At the DFT-PBEsol level, an atomically thin sheet of SnSeTe (remark: doubtful) shows a WF of 5.3 eV.
At the DFT-PBEsol level, an atomically thin sheet of niobium diselenide (uniaxially strained by +2% along a shortest lattice vector) shows a WF of 5.6 eV.
At the DFT-PBE level, a sheet of VWS2Se2 (+2% uniaxial strain in its plane, at right angles to a shortest lattice vector) (remark: doubtful) shows a WF of 5.8 eV.
According to DFT-r2SCAN, an atomically thin sheet of TiSnSe4 (under an in-plane biaxial strain of +1.6%) has a WF of 6.1 eV.
According to DFT-r2SCAN, an atomically thin sheet of NbWTe4 has a WF of 5.0 eV.
At the MS2 level, a sheet of Sn2SeTe (on the lattice of Ge2SeTe) (remark: doubtful: the cells may differ in a second way, such as a distortion that only some of them made, so their differences needn't come from the stated change) shows a WF of 3.6 eV.
According to DFT-PBE, an atomically thin sheet of WSeTe has a WF of 4.6 eV.
According to DFT-PBEsol, an atomically thin sheet of Ta3Se4S2 has a WF of 4.9 eV.
At the rev-vdW-DF2 level, a sheet of HfZr2Se5Te shows a WF of 5.2 eV.
According to DFT-PBEsol, an atomically thin sheet of NbSSe (lattice fixed to that of MoSSe) (remark: doubtful) has a WF of 5.7 eV.
According to vdW-DF-cx, an atomically thin sheet of VSnS4 (lattice fixed to that of VSnSe4) has a WF of 6.0 eV.
At the DFT-PBE level, an atomically thin sheet of NbWSO3 shows a WF of 6.5 eV.